r²SCAN gives Al₄TbTh in No. 191 (remark: 4f moments left out) a net magnetization of 0.00 μB per atom.
r²SCAN+rVV10 gives SrCCl in P-3m1 a net magnetization of 0.00 μB per atom.
r²SCAN gives rock-salt TiC in Fm-3m a net magnetization of 0.00 μB per atom.
r²SCAN gives C₅Ta₄W in No. 87 a net magnetization of 0.00 μB per atom.
r²SCAN predicts that IrP₂Ru₂ in No. 164 has a net magnetization of 0.00 μB per atom.
r²SCAN gives Ba₂O₆SbSc in No. 225 a net magnetization of 0.00 μB per atom.
r²SCAN gives beta-O₂Pb a net magnetization of 0.00 μB per atom.
GGA-PBE predicts that Ba₅Bi₃ in No. 193 has a net magnetization of 0.12 μB per atom.
GGA-PBEsol predicts that Ir₂RhSe₄Te₂ in No. 12 has a net magnetization of 0.00 μB per atom.
r²SCAN predicts that KMgBO3 in P213 has a net magnetization of 0.00 μB per atom.
r²SCAN+rVV10 predicts that AsBaCa in No. 139 has a net magnetization of 0.00 μB per atom.
GGA-PBEsol gives BPd₉ in No. 162 a net magnetization of 0.00 μB per atom.